Computed values

crystal & space group & system & functional & remark & result \\
\hline
a-In$_{2}$O$_{3}$ & - & O atom (bonded to 4 In at 2.06 to 2.37 Å), defect-free, quenched sample 3 & DFT-r2SCAN & such values missed their lab check; a learned potential made the glass; the sign means little, as η is near 1 & ¹⁷O quadrupolar coupling constant C_Q 3.15 MHz; quadrupolar asymmetry parameter η$_{Q}$ 0.96 \\
amorphous In-Ga-Zn-O (In:Ga:Zn = 2:1:2) & - & O atom (bonded to 3 In and 1 Zn at 2.07 to 2.20 Å), defect-free, quenched sample 3 & HSE06 on r2SCAN geometries & such values missed their lab check; a learned potential made the glass & ¹⁷O quadrupolar coupling constant C_Q -2.32 MHz \\
gas-phase reaction Ru3(CO)12 → 3 Ru(CO)4 & - & - & RPBE//PBE0-D3(BJ) & not checked against measurements & dissociation enthalpy ΔH$_{diss}$ at 298 K 195.6 kJ mol⁻¹ \\
2H-MoSe$_{2}$ & - & P$_\text{i}$ & DFT-HSE06 & a lower state may be missing; this method missed its lab check on levels & emission FWHM at 300 K for electron capture in charge state 0 0.17 eV \\
atomic I adsorbed on Al/Rh-terminated RhAl(110) & - & - & r2SCAN+rVV10//rev-vdW-DF2 & the same calculation in rev-vdW-DF2 missed its lab check & E$_{ad}$ (negative = bound) -3.28 eV; formation energy ΔE$_{f}$ with respect to gaseous HI and H$_{2}$ -2.19 eV \\
GaP & F$\bar{4}$3m & As_Ga at the ISF on the (111) plane, charge 0 & r2SCAN (VASP) & not checked against measurements & segregation energy at the site closest to the fault plane (negative = bound) -0.196 eV; change in the fault energy per 1% of sites (of the Ga sites, estimated for a dilute random solution) -3.8 mJ/m² \\
bare TiN(100) slab & - & bis(ethylcyclopentadienyl)ruthenium adsorbed on a full inhibitor layer of pyridine (bound by pyridine → C5H4N* + ½ H2; 4.5 per nm²), 1.78 nm² cell & transition-state theory on r2SCAN+rVV10 & not checked against measurements; with estimated vibrations & Arrhenius E$_{a}$ for molecular desorption at 250 °C 0.59 eV; log₁₀ of the Arrhenius prefactor for desorption of the intact molecule, in s⁻¹, at 250 °C 18.2; log10 of the rate coefficient for molecular desorption in s⁻¹ at 150 °C 11.2; log10 of the rate coefficient for molecular desorption in s⁻¹ at 250 °C 12.6 \\
amorphous InGaZnO4 (cooled at 270 K/ps) & - & O atom (bonded to 2 In and 1 Ga; 3.77 Å from the defect) at interstitial H (charge +1; as a hydroxyl; nearest metals Ga at 2.4 Å, In at 2.6 Å, In at 2.8 Å, Zn at 2.9 Å and Ga at 3.1 Å) & HSE06 on r2SCAN geometries & such values missed their lab check; a learned potential made the glass & ¹⁷O quadrupolar coupling constant C_Q 4.63 MHz \\
Ru(CO)⁺ + PH$_{3}$ + 2e⁻ channel in electron ionization of gas-phase Ru(CO)(PH$_{3}$) & - & - & PBE0-D3(BJ)//ωB97X-D3(BJ) & not checked against measurements; a ground state's spin is unsure & thermodynamic energy threshold E$_{thr}$ at 0 K 8.94 eV \\
HfSiO$_{4}$ & I4$_{1}$/amd & (H$_\text{i}$–P$_\text{Si}$) defect complex, in its lowest form at each charge & DFT-HSE06 & not checked against measurements & shift of the defect formation energy on -1.5% hydrostatic volume change, q = -2, Fermi level pinned at the valence band maximum 148 meV; shift of the defect formation energy on +1.5% hydrostatic volume change, q = -2, Fermi level pinned at the valence band maximum -169 meV; strain-induced shift in formation energy under -2% in-plane biaxial strain on (001), q = -2, E$_{F}$ = E$_{VBM}$ -25 meV; strain-induced shift in formation energy under +2% in-plane biaxial strain on (001), q = -2, E$_{F}$ = E$_{VBM}$ -61 meV; E$_{form}$(ε = -1%) − E$_{form}$(ε = 0), uniaxial σ ∥ [100], q = -2, E$_{F}$ = E$_{V}$, lowest-energy orientation -15 meV; E$_{form}$(ε = +1%) − E$_{form}$(ε = 0), uniaxial σ ∥ [100], q = -2, E$_{F}$ = E$_{V}$, lowest-energy orientation -26 meV \\
aqueous conversion of [Ce(HO2)(OH)(H2O)5]⁺ (distorted dodecahedral, doublet, ligand bound by 1 O and 1 OH, protonated at coordinated O) to [Ce(HO2)(OH)(H2O)4]⁺ (pentagonal bipyramidal, doublet, ligand bound by 1 O and 1 OH, protonated at coordinated O) & - & balanced by liquid water; ligand, in any protonation state: peroxide & r2SCAN-D4/SMD//B3LYP-D4 with no outer waters & not checked against measurements; Ce's f orbital was held fixed, which can move it by several kJ/mol & ΔG⦵ at 25 °C -2.9 kJ mol⁻¹ \\
Cu substituting for W at the (103)[010] symmetric tilt grain boundary in C11b WSi2 & - & one solute atom per 1.00 nm² & DFT-PBEsol & not checked against measurements & Rice-Wang strengthening energy per solute atom (positive = strengthening, negative = embrittling), solute in its most stable site on either fracture surface -2.21 eV \\
amorphous In-Ga mixed oxide with a molar In-to-Ga ratio of 1:5 & - & O atom (neighbours Ga at 1.81 Å (which has 4 O), Ga at 2.03 Å (6 O), In at 2.20 Å (5 O)), defect-free, quenched sample 1 & HSE06 ΔSCF on r2SCAN geometries & not checked against measurements; a learned potential made the glass & O 1s core-level binding energy shift relative to the O average in the defect-free film -0.21 eV \\
gas-phase reaction CHF3 → CHF2 + F & - & - & CCSD(T)//PBE0-D3(BJ) & - & DH_298 (bond dissociation enthalpy) 527.9 kJ mol⁻¹ \\
TiSi2 & Fddd & free-standing 1.32 nm diameter [010] nanowire, with a the shortest axis and c the longest, 81 atoms per repeat, as Ti27Si54 & DFT-r2SCAN & - & fractional coordination loss 1 − ⟨Z⟩/Z$_{bulk}$ of the ideal cut (neighbors within 3.06 Å) 18 %; ratio of undercoordinated to total atoms N$_{uc}$/N$_{tot}$ for the ideal bulk truncation 56 % \\
HfO2/SiO2 on Si(001) (model 2) & - & Hf atom (bonded to 7 O at 1.98 to 2.41 Å; 1.7 Å into the amorphous HfO2 from the SiO2/HfO2 interface nearest the channel's upper face) in a stack & DFT-HSE06 & one small model of the interface & ground-state intrinsic atomic orbital charge q$_{IAO}$ of Hf 1.58 e \\
amorphous In-Zn mixed oxide with a molar In-to-Zn ratio of 1:2 & - & In atom (neighbours O at 2.08, 2.09, 2.22 and 2.27 Å; nearest metal Zn at 2.97 Å; 1.92 Å from the defect) with the most spin in its sphere at an O vacancy holding one H (charge 0; as H on metal; the missing O was bonded to 1 In and 3 Zn; nearest metals In at 1.9 Å, Zn at 1.9 Å, In at 2.4 Å, In at 2.6 Å and Zn at 3.2 Å) & DFT-r2SCAN & a learned potential made the glass; it may ionize in a larger cell; this form is never the stable one in HSE06 & integrated s spin density within the atom's PAW sphere 0.058 electrons; α minus β p-electron population in the atom's PAW sphere 0.042 electrons; d-orbital spin population in the atom's PAW sphere 0.007 electrons \\
amorphous In-Ga-Zn-O (In:Ga:Zn = 1:4:1) & - & Ga atom (bonded to 4 O at 1.81 to 1.85 Å), defect-free, quenched sample 2 & HSE06 on r2SCAN geometries & such values missed their lab check; a learned potential made the glass & ⁷¹Ga quadrupolar coupling constant C_Q 15.4 MHz \\
reaction Hacac* → acac* + H* on Sc/Si-terminated ScSi(010) (axes c < a < b) & - & Hacac: acetylacetone (enol), acac: acetylacetonate & harmonic transition-state theory on RPBE//rev-vdW-DF2 & the program warned about an electronic state & log10 of the rate constant of the forward reaction in s⁻¹ at 200 °C 7.0; log10 of the rate constant of the forward reaction in s⁻¹ at 300 °C 8.1; log10 of the rate constant of the forward reaction in s⁻¹ at 400 °C 8.8; 300 °C reverse rate constant per site at unit coverages, log10(k/s⁻¹) -0.4; log10 γ at 300 °C, γ = reaction probability per gas-surface collision -0.1 \\
PdBaGe$_{3}$ & I4mm & r2SCAN structure & r2SCAN+SOC & - & ballistic conductance per unit area across the (001) plane 0.359 ×10¹⁵ S/m²; ballistic conductance per unit area across the (100) plane 0.494 ×10¹⁵ S/m²; ballistic conductance per unit area across the (110) plane 0.490 ×10¹⁵ S/m²; ballistic conductance per unit area across the (101) plane 0.483 ×10¹⁵ S/m²; ballistic conductance per unit area across the (111) plane 0.483 ×10¹⁵ S/m² \\
free pair of neutral hydrogen and fluorine atoms & - & lowest electronic state found, relative to the separate atoms & scalar-relativistic CCSD(T) & not checked against measurements & interaction potential at an internuclear distance of 0.25 Å 150.3 eV; interaction potential at an internuclear distance of 0.3 Å 95.07 eV; interaction potential at an internuclear distance of 0.35 Å 60.27 eV; interaction potential at an internuclear distance of 0.4 Å 37.70 eV; interaction potential at an internuclear distance of 0.45 Å 22.79 eV; interaction potential at an internuclear distance of 0.5 Å 12.82 eV \\
H$_{2}$O$_{2}$-mediated Si–O bond scission in the SiO$_{2}$ model cluster Si(OSiH$_{3}$)$_{2}$F-OSiH$_{3}$ in water without cleavage of the etchant's O–O bond & - & 3 further explicit waters, etchant at 1 mol/L, associative path & ωB97M-V/SMD//B3LYP-D4 & this method missed its lab check & gas-phase electronic component of the free-energy barrier at 25 °C -31.3 kJ mol⁻¹; solvation part of ΔG$_{act}$ (continuum model, T = 25 °C) 43.5 kJ mol⁻¹; zero-point vibrational energy (ZPVE) contribution to the Gibbs energy of activation at 25 °C 6.7 kJ mol⁻¹; ΔH‡_thermal (25 °C, excl. ZPE) -3.4 kJ mol⁻¹; contribution of the entropy of activation to ΔG‡ at 25 °C (−TΔS‡) 64.6 kJ mol⁻¹ \\
the aqueous cleavage of the Ga-As bond of Ga(OH)2(H2O)-AsH2 (a cluster model of GaAs) by H3PO4 & - & 1 further explicit water, etchant at 1 mol/L, a path on which the metal first binds the new group & ωB97M-V/SMD//B3LYP-D4 & this method missed its lab check; the metal has fewer neighbors than in many solids, so may react far more easily than its film; the metal may hold too few waters; ωB97M-V's barriers on metals are below measured ones & largest free energy barrier at 25 °C measured from the reactants or any preceding minimum 67.3 kJ mol⁻¹; log₁₀(k$_{TST}$/s⁻¹) per bond (25 °C, [etchant] = 1 M) 1.0 \\
the gas-phase oxidative addition Ir(EtCp) + H2O → IrH(EtCp)(OH) & - & - & PBE0-D3(BJ)//ωB97X-D3(BJ) & the same calculation in ωB97M-V missed its lab check on transition metals' reaction enthalpies; strong spin-orbit coupling is left out & enthalpy of reaction at 298 K -271.5 kJ mol⁻¹ \\
Zr in place of one Si atom in the top plane of the Si-terminated CoSi2(111) surface & - & - & rev-vdW-DF2 & - & perpendicular height of zirconium measured from the outermost atoms of the clean surface 0.41 Å; Δr(Zr) relative to the lattice site 0.41 Å; minimum Zr–Co interatomic distance 2.46 Å; minimum Zr–Si interatomic distance 2.86 Å; atoms-in-molecules (AIM) charge of zirconium 1.29 e; max. host atom displacement 0.02 Å \\
Mo$_{3}$Al$_{8}$ & C2/m & 0.2 at.% excess Al, cell with β = 101° & RPBE + dilute-defect thermodynamics & the same calculation in r2SCAN missed its lab check on diffusion in compounds; a lower path may exist & effective diffusion activation energy along [100] at 300 °C, Mo vacancy mechanism, sum of formation and migration energies 4.30 eV; effective activation energy for diffusion along a via the Al antisite-vacancy pair at 300 °C (formation + migration) 5.09 eV; effective activation energy for diffusion along a via the Mo antisite-vacancy pair at 300 °C (formation + migration) 7.03 eV; effective E$_{a}$ of diffusion by the divacancy mechanism at 300 °C, a direction, sum of formation and migration energies 5.42 eV; effective activation energy for Mo interstitial-mediated diffusion along the a axis at 300 °C (formation + migration) 7.20 eV \\
O* on Ir(111) at an acac* precoverage of 3.1 nm⁻² & - & 1.61 nm² cell, acac: acetylacetonate & rev-vdW-DF2 & the layer rearranges into a lower form than its reference; the search may have missed a lower arrangement of the layer & minimum bond length from adsorbed-species oxygen to surface iridium 2.04 Å \\
Si(111) covered by 1 ML H (one per top Si atom) & - & etch step (*Si)SiCl3 + HCl(g) → *SiH + SiCl4(g) (HCl breaking the last Si-Si back bond), 1.15 nm² cell & transition-state theory on r2SCAN+rVV10 & this method missed its lab check on barriers & log10 of the reaction rate per free site (s⁻¹) from the gas at 1 Torr and 25 °C -29.3; log10 of the reaction rate per free site (s⁻¹) from the gas at 1 Torr and 250 °C -15.6; log10 of the reaction rate per free site (s⁻¹) from the gas at 1 Torr and 600 °C -8.2; log10 k$_{ads}$→TS (s⁻¹) at 25 °C, adsorbed state as reactant -23.2; log10 k$_{ads}$→TS (s⁻¹) at 250 °C, adsorbed state as reactant -8.4 \\
amorphous Al$_{2}$O$_{3}$ surface bearing 7.2 OH groups per nm² & - & reaction O-[C4H12NSi]* + HfCl4 → O-HfCl3* + [C4H12NSi]Cl at a full inhibitor layer of bis(dimethylamino)dimethylsilane (bound by SiMe2(NMe2)2 + H* → SiC4H12N* + C2H7N; 1.8 per nm²), 1.11 nm² cell, gas at 10 Pa & transition-state theory on HSE06-D3(BJ)//r2SCAN+rVV10 & not checked against measurements; an unconfirmed saddle; one patch of a glass that a learned potential made; the separated products may be too high; the slab has a lower form; with estimated vibrations & log10 of the net rate per site in s⁻¹ at 150 °C, ignoring competing reactions -13.0; log10 of the net rate per site in s⁻¹ at 250 °C, ignoring competing reactions -8.3; log10 of the net rate per site in s⁻¹ at 350 °C, ignoring competing reactions -6.9 \\
gaseous AlMe2(py) & - & name: dimethyl(pyridine)aluminium & ωB97M-V//ωB97X-D3(BJ) & not checked against measurements & adiabatic ionization potential 4.90 eV \\
gas-phase dissociation ZrCl2(OMe) → ZrCl2 + OCH3 & - & - & B2GP-PLYP-D3(BJ)//ωB97X-D3(BJ) & not checked against measurements & bond dissociation energy at 0 K 5.36 eV \\
isolated slab with 3 metal-atom layers built from bulk antipolar Pbca ZrO$_{2}$ in the (201) orientation & - & indexed on a 10.1 × 5.3 × 5.1 Å cell, bare & LDA on r2SCAN+rVV10 geometries & not checked against measurements & ΔE$_{bulk}$ of the parent phase relative to the m-phase (P21/c) 26.4 meV per cation \\